| formula | space group | case | theory | remark | result |
|---|---|---|---|---|---|
| fault with a displacement of approximately [0.65 -0.62 0.57] that started as the 1/2[1 -1 1] antiphase boundary on the (2 3 1) plane of CsCl-type OsAl | - | - | LAK + Landauer transport | the same calculation in r2SCAN missed its lab check on pure metals' clean boundaries; it slid to another displacement vector as it relaxed | RA 1.44 fΩ m²; mean electron reflectance 65.9 %; area-normalized Landauer conductance 0.4589 ×10¹⁵ S/m² |
| S-decorated O vacancy near the interface of amorphous SiO2 on amorphous InGaZnO4 | - | a-SiO2 side of interface 1, d = 5.6 Å | HISS | one site in one model; includes a wider rearrangement of the stack; the same calculation in HSE06 missed its lab check | (+2/+1) charge transition level above the VBM of amorphous InGaZnO4 1.51 eV |
| rhombohedral Bi2Se3 | R-3m | Sn on Se's site, on the 6c site with 3 Bi neighbours at a mean 2.85 Å | r²SCAN+rVV10 | this charge state isn't settled | minimum Sn–Se interatomic distance in charge state +4 2.69 Å; off-centre displacement of the Sn atom at charge +4 1.29 Å; minimum Sn–Se interatomic distance in charge state +3 2.72 Å; off-centre displacement of the Sn atom at charge +3 1.25 Å; minimum Sn–Se interatomic distance in charge state 0 2.76 Å; off-centre displacement of the Sn atom at charge 0 0.60 Å |
| rhodium aluminide | Pm-3m, #221 | silver-on-aluminum substitution (Ag_Al) | optB86b-vdW on r²SCAN geometries | not checked against measurements | heat of solution of silver (references: bulk Ag and bulk Al) 2.18 eV |
| polar orthorhombic (Pca21) HfO2 with Er on 6.25% of the cation sites and compensating vacancies on 1.56% of the O sites | - | (111) film at -2% biaxial strain, one quasi-random Hf30Er2O63 cell, uniform polarization reversal with the polar and spacer layers swapping roles | GGA-PBEsol | not checked against measurements | polarization switching barrier 56.2 meV per formula unit; end-point energy difference of the switching path (final minus initial) at fixed dopant arrangement 17.5 meV per formula unit; switched charge density along c divided by two (P_s) 53.7 μC cm⁻² |
| MgAl2O4 spinel | Fd-3m | Pb on Mg's site, in the growth that favours it most, with chemical potentials relative to the elements of -1.39 eV for Pb and -5.14 eV for Mg | r²SCAN with HSE06 band edges | not checked against measurements | ΔE_f(q = +2) with the Fermi energy at the VBM -2.99 eV; ΔE_f(q = +1) with the Fermi energy at the VBM -0.43 eV; ΔE_f(q = 0) with the Fermi energy at the VBM 2.96 eV; E_form (E_F at midgap) 2.96 eV |
| GaP | F-43m | recoiling Ga atom, bonded to 4 P, 144-atom cell at 0 K, kicked about 3° off [100], 53° from pointing at a bonded neighbour, on a line that passes 1.8 Å from the P atom 4.2 Å ahead, one trajectory after a recoil of 18.8 eV | r²SCAN molecular dynamics | - | ΔE_pot at 6.01 fs (relative to the pristine crystal) 0.94 eV; ΔE_pot at 7.61 fs (relative to the pristine crystal) 1.43 eV; ΔE_pot at 12.57 fs (relative to the pristine crystal) 2.97 eV; ΔE_pot at 17.82 fs (relative to the pristine crystal) 4.00 eV; ΔE_pot at 27.12 fs (relative to the pristine crystal) 4.89 eV; ΔE_pot at 38.94 fs (relative to the pristine crystal) 6.17 eV |
| gallium(III) arsenide | F-43m, #216 | O on As's site at the As core of the perfect 60° dislocation, Burgers vector 1/2⟨110⟩, line along ⟨110⟩, glide plane (111), core structure: glide set, with a 5/7 ring and a single period, one defect per 16.0 Å of line | r2SCAN meta-GGA | not checked against measurements; includes the potential of a charged line, which depends on the cell | (+1/-1) transition level above the bulk valence band maximum for the defect at the dislocation core 0.59 eV |
| amorphous SiO2 with 4.1 OH/nm² | - | band of the O-H stretch of OH bonded to Hf and Si (one mode per cell) at the reacting site before the step O-H* + O-Hf(OMe)3* → (O)2Hf(OMe)2* + MeOH (earlier: Hf(OMe)4 monomer binds at O-H and loses OMe as MeOH), 1.5 nm² per periodic cell | r²SCAN+rVV10 | not checked against measurements; one small patch, and a learned potential made the glass | IR band intensity per simulation cell (electric field along the surface normal) 5.1 km/mol |
| Si(100)-(2×1) with one OH and one H coadsorbed on each dimer in a non-alternating arrangement along the row | - | Nb atom (bonded to 5 Cl, and to O of the surface) of intact adsorbed NbCl5, adsorption density 0.85 nm⁻² | HSE06 ΔSCF on r²SCAN+rVV10 geometries | its lab check passed, but had no case like this; the surface is metastable, as it has a lower form; its calibration, in a metal, may not carry over; less sure, as electrons probably drifted into a level that the hole pulls down; less sure for a transition metal in a compound | Nb 3d5/2 core-level binding energy (CLBE, from the surface's pre-adsorption vacuum level, aligned to one measured peak) 211.53 eV |
| gaseous Pt(OAc)2 | - | name: bis(acetato)platinum | G0W0@ωB97X-D3(BJ)//ωB97X-D3(BJ) | not checked against measurements | ionization energy of occupied level 1, counted from the highest, degenerate levels grouped 9.0 eV; ionization energy of occupied level 2, counted from the highest, degenerate levels grouped 9.1 eV; ionization energy of occupied level 3, counted from the highest, degenerate levels grouped 9.3 eV; ionization energy of occupied level 4, counted from the highest, degenerate levels grouped 10.0 eV; ionization energy of occupied level 5, counted from the highest, degenerate levels grouped 11.3 eV; ionization energy of occupied level 6, counted from the highest, degenerate levels grouped 11.7 eV |
| 3C-SiC | F-43m | V on C's site, charge +1, 2 unpaired electrons, V relaxed off the site, like an interstitial beside a vacancy, no free-carrier scattering, 1e20 defects/cm³ | r²SCAN + T-matrix and Boltzmann transport | this method missed its lab check on dopants that give free carriers; the defect's scattering is probably a little low; leaves out scattering by the defect's spin or reorientation; may not be converged in the phonon mesh | κ_lat at 300 K with boundary scattering (L = 20 nm) 25.0 W/(m·K); κ_lat at 300 K with boundary scattering (L = 100 nm) 46.0 W/(m·K); κ_lat at 300 K with boundary scattering (L = 1000 nm) 67.9 W/(m·K) |
| ferroelectric orthorhombic hafnia | - | lutetium-on-hafnium substitution (Lu_Hf), charge 0, spin 1/2, about C1 symmetry, nucleus: Hf with 7 O at 2.05 to 2.20 Å, 3.17 Å from the atom with the most spin | r²SCAN on HSE06 geometries | a lower, rearranged state exists; the defect's images may have set the spin's place; the electron may be partly the host's own; the isotropic part lacks core polarization | ¹⁷⁷Hf Fermi contact hyperfine interaction -8.02 MHz; axial part (A∥ − A_iso)/2 of the ¹⁷⁷Hf hyperfine tensor -0.22 MHz |
| dissociation of adsorbed SiF into adsorbed F and Si on the Co/Si-terminated CoSi2(110) surface | - | - | harmonic transition-state theory on optB88-vdW//rev-vdW-DF2 | the same calculation in rev-vdW-DF2 missed its lab check on barriers | log10(k_f/s⁻¹) at 200 °C -0.5; log10(k_f/s⁻¹) at 300 °C 1.9; log10(k_f/s⁻¹) at 400 °C 3.5; log10 of the reverse rate coefficient in s⁻¹ per surface site at 300 °C, for unit coverages of the reacting species 5.6 |
| bare Si0.5Ge0.5(100), with buckled dimers (p(2×2)) | - | Cl atom (bonded to Al, and to Si of the surface) of intact adsorbed AlMe2Cl, coverage 0.82 per nm² | r²SCAN+rVV10 | one random arrangement of the alloy; at best metastable, as a reacted form is lower | bonded Cl–Al distance 2.45 Å; length of the Cl-Si bond to the substrate 2.23 Å; Δz above the uppermost heavy atom of the adsorbate-free surface 1.4 Å |
| bare Cu(110) | - | ordered monolayer of the amine C6H7N (R-NH2 → RNH2*, R = phenyl) | optB88-vdW on rev-vdW-DF2 geometries | this kind of calculation missed its lab check | packing density with the lowest energy per molecule among 3.19, 3.72 and 4.46 3.19 molecules/nm² |
| ScCl2(NiPr2)⁺ → Cl⁺ + ScCl(NiPr2) in the gas phase | - | - | ωB97M-V//ωB97X-D3(BJ) | not checked against measurements | ΔE of dissociation at 0 K 10.61 eV |
| gaseous PdCpH | - | name: (cyclopentadienyl)hydridopalladium | G0W0@ωB97X-D3(BJ)//ωB97X-D3(BJ) | not checked against measurements | ionization energy of occupied level 13, counted from the highest, degenerate levels grouped 26.8 eV |
| Cl-terminated Ge(001)-(2×1) except at the reaction site | - | reaction C2H2(g) → C2H2* (addition to dangling bonds; one C atom bonds to each site) at the two atoms of one dimer (bare Ge and bare Ge), in-plane supercell area 2.56 nm² | r²SCAN+rVV10 | not checked against measurements | precursor-state adsorption energy before reaction (negative = bound) -0.89 eV; E_rxn (product vs. separated reactants) -2.25 eV |
| reaction H2O* → OH* + H* on Si-terminated IrSi(011) (axes b < a < c) precovered with 5.1 OH per nm² | - | slab cell with a surface area of 1.57 nm² | harmonic transition-state theory on rev-vdW-DF2 | this method missed its lab check on clean surfaces' barriers | log10(k_f/s⁻¹) at 200 °C 3.5; log10(k_f/s⁻¹) at 300 °C 5.1; log10(k_f/s⁻¹) at 400 °C 6.3; log10 of the reactive sticking coefficient at 300 °C, neglecting site blocking by the layer -5.4 |
| titanium disilicide | Fddd, #70 | randomly placed Ir atoms on Ti sites, Ti-site fraction 9%, overall site fraction 2.9/100 | LDA on PBEsol geometries | - | N(E_F) 0.34 states/(eV atom) |
| gas-phase dissociation CoCp(chd) → CoCp + chd | - | chd: 1,3-cyclohexadiene | B2GP-PLYP-D3(BJ)//ωB97X-D3(BJ) | not checked against measurements | bond strength (BDE, 0 K) 3.52 eV |
| a-In–Ga–Zn–O with cation ratio In:Ga:Zn = 4:1:1 | - | O atom (bonded to 1 In and 3 Zn at 1.92 to 2.12 Å), defect-free quenched configuration #7 | r2SCAN meta-GGA | such values missed their lab check; a learned potential made the glass | ¹⁷O QCC (C_Q) 3.47 MHz; EFG asymmetry parameter η 0.66 |
| added Ge atom in a-TaB2 | - | optimized from starting points in the largest free-volume pockets, avg. over sites | RPBE on r²SCAN geometries | not checked against measurements; a learned potential made the glass | solution energy with bulk germanium as the reference state 1.83 eV |